one Fe atom on free-standing monolayer h-BN with a six-atom hole (one ring) whose 6 rim atoms each carry one H | rev-vdW-DF2 on r2SCAN+rVV10 geometries (remark: the same calculation in r2SCAN+rVV10 missed its lab check; a lower path may be missing) | transition-state energy relative to the isolated atom, for passage through the sheet: -0.14 eV | energy relative to an adatom on the pristine sheet at the transition state for passing through: 0.15 eV
monoclinic Hf0.5Zr0.5O2, space group P21/c, with Ca on 6.25% and W on 6.25% of cation sites, zero stress, one Hf14Zr14Ca2W2O64 special quasirandom structure (SQS) | r2SCAN+rVV10 (remark: not checked against measurements) | ΔE relative to the polar Pca2_1 phase: -27.4 meV per formula unit
hydroxylated monoclinic ZrO2(-111) surface (4.5 bridging OH/nm²), surface Zr atom (bonded to 6 O, and to N of the adsorbate; 1.2 Å below the adsorbate-free surface's top heavy atom) beside the adsorbed product of the step O-Hf(C5H5)(NMe2)2* + H2O → O-Hf(C5H5)(NMe2)(OH)* + HNMe2 (earlier: HfCp(NMe2)3 binds at O-H and loses NMe2 as HNMe2), surface coverage 0.75 nm⁻² | PBEsol ΔSCF on r2SCAN+rVV10 geometries (remark: its lab check passed, but had no case like this; the product may have lower forms; less sure for a transition metal in a compound) | Zr 3d5/2 binding energy shift relative to the substrate peak: 0.17 eV
dissociative ionization of gaseous CdF by electron impact to give Cd + F⁺ + 2 e⁻ | CCSD(T)//ωB97X-D3(BJ) (remark: not checked against measurements) | thermochemical threshold at 0 K: 19.77 eV
CH3 on N's site in free-standing monolayer h-BN | r2SCAN+rVV10 (remark: the same atoms are lower as another defect; depends on the cell's size; a lower bound, as the guest's own compounds aren't counted; not checked against measurements) | E_f (q = 0), B-rich, μ_C from graphite and μ_H from H2 gas: 0.79 eV | E_f (q = 0), N-rich, μ_C from graphite and μ_H from H2 gas: 3.48 eV
cleavage of the Ga–O bond by NH3 in water for the Ga(OH)2(H2O)-OGa(OH)2(H2O) cluster model of Ga2O3, 1 M etchant, 3 more waters treated explicitly, bond from the metal to the incoming group forms first | r2SCAN-D4/SMD//B3LYP-D4 (remark: this method missed its lab check; includes the metal's uptake of water; the metal may hold too few waters; forms with a further bridge, which can be much lower, were left out) | G(reactant complex) − G(separated reactants) at 25 °C: -30.9 kJ/mol | Gibbs free energy of the first transition state (Ga-N bond formation) relative to the separated reactants at 25 °C: 8.9 kJ/mol | intermediate free energy referenced to the free reactants (bond not yet broken, entering group other than water bonded to the metal, 25 °C): -20.5 kJ/mol | Gibbs free energy of TS2 (Ga–O bond cleavage) relative to the separated reactants at 25 °C: 1.6 kJ/mol | relative free energy of the product complex (PC) at 25 °C, with the sum of the isolated reactants set to zero: -13.8 kJ/mol
ligand exchange reaction [Co(H2O)6]³⁺ + C3H3N2⁻ → [Co(C3H4N2)(OH)(H2O)4]²⁺ + H2O in water, ligand, in any protonation state: pyrazole | ωB97M-V/SMD//B3LYP-D4 with no outer waters (remark: this method missed its lab check; the method's mean absolute error on like measurements is 8.1 log units) | decadic logarithm of the complexation constant at 25 °C: 32.8 | ΔrG° at 25 °C: -187.4 kJ/mol
zirconium platinum silicide ZrPtSi in Pnma, geometry optimized at the r²SCAN level, axis convention b < a < c | r2SCAN+SOC + Boltzmann transport with a constant mean free path (remark: the same calculation in r2SCAN missed its lab check; its Fermi surface is small, so slight doping could change this greatly; the mean Hall coefficient's sign depends on the scattering that is assumed) | ordinary Hall coefficient for B ∥ a and ωcτ ≪ 1 at 295 K (RH < 0 for electrons): -168 ×10⁻¹⁰ m³/C | ordinary RH at 295 K (H ∥ b, low-field limit, negative if electron-like): 65.0 ×10⁻¹⁰ m³/C | weak-field ordinary Hall constant at 295 K for a c-axis field (positive if hole-like): 88.8 ×10⁻¹⁰ m³/C | direction-averaged ordinary low-field Hall coefficient RH at 295 K (negative for electrons): -4.58 ×10⁻¹⁰ m³/C
adsorbed C2H4 on hydroxylated alpha-Al2O3(0001), 15.3 bridging OH/nm², not dissociated, surface concentration 0.73E14 cm-2 | r2SCAN+rVV10 | E_def(surface): 0.01 eV | ΔE_def of the adsorbate: 0.00 eV | interaction energy of the deformed adsorbate and surface: -0.33 eV | dispersion component of the adsorption energy from the nonlocal correlation functional: -0.14 eV | adsorption-induced change in zero-point energy: 0.04 eV | maximum adsorbate vibrational wavenumber (harmonic approximation): 3204 cm-1
reaction between adsorbed cyclopentadienyl and an adsorbed oxygen atom on tungsten (110) giving cyclo[CCHCHCHCH] and OH (both adsorbed) | harmonic transition-state theory on RPBE//rev-vdW-DF2 | log10 of the forward rate coefficient in s⁻¹ per surface site at 200 °C, for unit coverages of the reactants: -1.8 | log10 of the forward rate coefficient in s⁻¹ per surface site at 300 °C, for unit coverages of the reactants: 0.8 | log10 of the forward rate coefficient in s⁻¹ per surface site at 400 °C, for unit coverages of the reactants: 2.7 | log10 of the reverse rate constant in s⁻¹ at 300 °C, per site at unit coverages: 9.7
reaction Ir(EtCp)(cod)* + O* → Ir(cyclo[C(CHCH3)CHCHCHCH])(cod)* + OH* on Ir(111), cod: 1,5-cyclooctadiene | harmonic transition-state theory on rev-vdW-DF2 (remark: this method missed its lab check on barriers) | log10 of the forward rate coefficient in s⁻¹ per surface site at 200 °C, for unit coverages of the reactants: 1.5 | log10 of the forward rate coefficient in s⁻¹ per surface site at 300 °C, for unit coverages of the reactants: 3.6 | log10 of the forward rate coefficient in s⁻¹ per surface site at 400 °C, for unit coverages of the reactants: 5.1 | log10 of the reverse rate constant in s⁻¹ at 300 °C, per site at unit coverages: -18.4
gaseous V(OH)3, name: trihydroxovanadium | r2SCAN-D4//ωB97X-D3(BJ) (remark: not checked against measurements) | IP_vert: 8.00 eV | adiabatic ionization potential: 7.25 eV | EA_v: 0.26 eV | adiabatic EA: 0.76 eV | VDE of the anion: 1.39 eV
silanol-terminated SiO2 (α-cristobalite, (101) face) with 4.9 single ≡Si–OH sites per nm², O atom (in CH4GaO; bonded to H and Ga; accepting an H bond from O) of the adsorbed product of the step O-GaMe2* + H2O → O-GaMe(OH)* + CH4 (earlier: GaMe3 binds at O-H and loses Me as CH4), surface coverage 0.61 nm⁻² | PBEsol ΔSCF on r2SCAN+rVV10 geometries (remark: not checked against measurements; the product may have lower forms) | ΔEB(O 1s) relative to O bound to 2 H in H2O(g): -2.15 eV
O vacancy close to the Ge(001)/GeO2 interface, 5.1 Å into the amorphous GeO2 from interface 2, total charge 0, reaction: Ge-Ge + H2 → Ge-H + H-Ge | HSE (remark: one path at one site in one model; may include a change elsewhere in the stack; not checked against measurements) | initial-state energy relative to the isolated neutral site and gas-phase H2: 0.07 eV | transition-state energy relative to the isolated neutral site and gas-phase H2: 1.62 eV | formation energy of the final state from the neutral site and gas-phase H2: -0.95 eV
(In, Ta)-codoped t-Hf0.5Zr0.5O2 (P42/nmc) with dopants on 12.5% and 12.5% of cation sites, respectively, zero stress, one Hf12Zr12In4Ta4O64 special quasirandom structure (SQS) | DFT-LDA (remark: not checked against measurements) | pseudocubic short-axis length: 5.024 Å | length of the middle pseudocubic axis: 5.034 Å | largest pseudocubic lattice parameter: 5.150 Å
Mg-doped polar orthorhombic HfO2 (Pca2₁) with Mg on 3.12% of cation sites and charge-compensating vacancies on 1.56% of O sites, (001) film, biaxial strain ε = -2%, one quasi-random cation arrangement in a Hf31MgO63 cell | r2SCAN+rVV10 (remark: not checked against measurements) | tr(ε^S)/3 (static, relative): 19.5 | out-of-plane static dielectric constant at fixed strain: 21.0 | ⟨ε∞⟩: 4.68 | εa at fixed strain (static, long axis): 17.2 | εb at fixed strain (static): 20.1 | ε33^S (static, polar axis c): 21.0
TiO2 (anatase), film with -1% equibiaxial strain in the (112) plane, C2/c symmetry, undistorted anatase axes ordered a ≤ b | GGA-PBEsol (remark: the same calculation in r2SCAN+rVV10 missed its lab check; r2SCAN+rVV10 missed a lab check of how strain shifts anatase's soft mode) | soft-mode frequency ωs in the a direction: 225 cm-1 | frequency of the b-polarised soft phonon: 225 cm-1 | soft-mode frequency along the c axis: 332 cm-1 | fraction of the a-axis ionic permittivity due to the soft mode: 0.43 | ratio of the soft-mode dielectric strength to the ionic permittivity along b: 0.43 | proportion of the ionic dielectric response along c arising from the soft phonon: 0.99
180° domain wall on (100) in ferroelectric orthorhombic Pca2_1 HfO2 with Sr substituted for Hf at the wall, with the tetragonal pattern reversed and the polar layers in register, charge -2, defect at (0, 0, 0) of the non-polar parent's cell, one defect per 51 Å² of wall | r2SCAN+rVV10 (remark: not checked against measurements; uncorrected for its images' field, which can attract the wall) | defect binding energy at the domain wall, where positive values favor binding: 0.332 eV | magnitude of the defect energy difference between the two domains: 0.004 eV
Ni2Ga3 intermetallic in P-3m1, (10-11)-oriented single crystal, current in the (10-11) plane at 90° to [-12-10], completely diffuse boundary scattering at the surfaces | r2SCAN + a Boltzmann size-effect model (remark: not checked against measurements; its bulk resistivity comes from a calculation that missed its lab check) | 295 K resistivity of a square nanowire, 5 nm × 5 nm cross-section: 45.5 μΩ·cm | 295 K resistivity of a square nanowire, 10 nm × 10 nm cross-section: 26.7 μΩ·cm | 295 K resistivity of a square nanowire, 20 nm × 20 nm cross-section: 17.1 μΩ·cm
bare TiN(100), reaction [C2H3O2]* + WF6 → F* + [C2H3O2]WF5* at a full inhibitor layer of acetic acid (bound by AcOH → C2H3O2* + ½ H2; 5.6 per nm²), 1.78 nm² cell | r2SCAN+rVV10 (remark: an unconfirmed saddle) | QTAIM charge of the reacting Ti atom at the transition state: 2.06 e | QTAIM charge of the reacting O atom at the transition state: -1.23 e | QTAIM charge of the reacting W atom at the transition state: 3.18 e | QTAIM charge of the reacting F atom at the transition state: -0.70 e
reaction Ti(CH3CH(CH2)CH3)I3* → Ti(CH3C(CH2)CH3)I3* + H* on Al-terminated γ-TiAl(110) | RPBE//rev-vdW-DF2 (remark: this method puts whole depositions too far uphill) | reaction energy at infinite separation of the adsorbed species: 0.43 eV
hydroxylated m-HfO2(-111) with terminal and bridging OH coverages of 2.3 and 2.3 nm⁻², surface Hf atom (bonded to 6 O, and to C of the adsorbate; 1.9 Å below the adsorbate-free surface's top heavy atom) beside intact adsorbed GaEt3, surface coverage 0.76 nm⁻² | r2SCAN ΔSCF on r2SCAN+rVV10 geometries (remark: its lab check passed, but had no case like this; its calibration, in a metal, may not carry over; less sure for a transition metal in a compound) | hafnium 4f7/2 ionisation energy referred to the adsorbate-free surface's vacuum level after calibration against a single measured line: 21.47 eV
ordered Ga0.125Al0.875N in Cm, H incorporated on the N sublattice (H_N), ordered alloy, site 4b, coordination 3 Al + 1 Ga, mean host bond length 1.90 Å | r²SCAN (remark: the spin is unsure) | no. of unpaired electrons for defect charge +2: 0.0 | no. of unpaired electrons for defect charge 0: 0.0 | no. of unpaired electrons for defect charge -1: 1 | local magnetic moment on the H atom in charge state -1, within its PAW sphere: 0.00 Bohr magnetons
ordered Hf0.5Zr0.5O2 in P-1, Gd incorporated on the Zr sublattice (Gd_Zr), atomically ordered alloy | DD-RSH-CAM (remark: this method missed its lab check) | maximum stable charge state: 1 e | lowest value of q among the stable charge states: -1 e
an isolated pair of neutral Ti and Cs atoms, lowest electronic state found, relative to the separate atoms | scalar-relativistic CCSD(T) (remark: not checked against measurements) | V(r = 0.4 Å): 3688.7 eV | V(r = 0.45 Å): 2690.5 eV | V(r = 0.5 Å): 1978.8 eV | V(r = 0.6 Å): 1091.8 eV | V(r = 0.7 Å): 650.3 eV | V(r = 0.8 Å): 415.7 eV
loss of one ligand from Hf(N(CH3)2)4* to form Hf(N(CH3)2)3* and N(CH3)2* on hafnium/nitrogen-terminated HfN(100) | harmonic transition-state theory on r2SCAN+rVV10//rev-vdW-DF2 (remark: the same calculation in rev-vdW-DF2 missed its lab check on barriers; the program warned about an electronic state) | log10 of the rate constant of the forward reaction in s⁻¹ at 200 °C: 7.3 | log10 of the rate constant of the forward reaction in s⁻¹ at 300 °C: 8.3 | log10 of the rate constant of the forward reaction in s⁻¹ at 400 °C: 9.0 | log10 of the reverse rate constant in s⁻¹ at 300 °C, per site at unit coverages: 2.8 | common logarithm of the reaction probability per molecule striking the surface from the gas at 300 °C: 0.0
the reaction CH2C(C)CH2* → CH2CC* + CH2* on Al-terminated θ-CuAl2(001) | harmonic transition-state theory on RPBE//rev-vdW-DF2 (remark: the surface itself rearranges) | log10 of the rate constant of the forward reaction in s⁻¹ at 200 °C: -3.6 | log10 of the rate constant of the forward reaction in s⁻¹ at 300 °C: -0.6 | log10 of the rate constant of the forward reaction in s⁻¹ at 400 °C: 1.5 | log10 of the reverse rate constant in s⁻¹ at 300 °C, per site at unit coverages: -0.4
[Bi(NH3)5(H2O)2]³⁺(aq), distorted pentagonal bipyramidal, singlet | ωB97M-V/SMD//B3LYP-D4 with no outer waters | Bi partial atomic charge (IAO): 1.65 e | mean charge on an ammine (NH3) ligand from intrinsic atomic orbital analysis: 0.24 e | mean IAO fragment charge per aquo ligand: 0.06 e | partial charge on the most positive H atom from intrinsic atomic orbital analysis: 0.424 e
a-In–Ga–Zn–O with cation ratio In:Ga:Zn = 1:2:1, Ga atom (bonded to 5 O at 1.87 to 2.02 Å), quenched structure 4, no defects | LAK on r2SCAN geometries (remark: such values missed their lab check; a learned potential made the glass) | NQCC C_Q for Ga-71: 12.0 MHz
interstitial B at the Σ3 (112)[1-10] symmetric tilt grain boundary in fluorite CoSi2, most stable interstitial segregation site, A = 1.04 nm² per solute atom | r²SCAN (remark: not checked against measurements) | segregation energy, E_seg, with the solute at an interstitial site in bulk CoSi2 as reference (negative for attraction): -1.50 eV
the gas-phase reaction SiCl3F → SiCl2F + Cl | CCSD(T)//PBE0-D3(BJ) | ΔrH(298 K): 465.7 kJ/mol
Mn at a (10-13)[1-210] STGB in hcp Ru, Ru-site substitution, solute areal density 4.5 nm⁻² | r2SCAN + Landauer transport (remark: this method missed its lab check on pure metals' clean boundaries; the functionals differ widely on the added resistance; what a magnetic solute adds depends strongly on the functional; may not be converged) | RA_↑: 0.885 fΩ m² | RA_↓: 1.09 fΩ m²